When the (110) surface of B4CO4 (space group I-4) (4.0 Å film) is calculated with DFT-r2SCAN, the electron affinity χ is 3.6 eV.